Simulation summary

r2SCAN meta-GGA gives a regular Si-Si bond with an added Cl atom near the Si4O5N2/Si(001) interface (at a depth of 1.0 Å in the Si from interface 1) (remark: one site in one model; the passivant doesn't stay bonded at the defect; the same calculation in HSE06 missed its lab check) an E_t − E_v (+1/-1), Si of 0.32 eV.